Computed values

[DFT-PBEsol] Mo3IrCuAl3 (P3m1): bulk modulus B = 172 GPa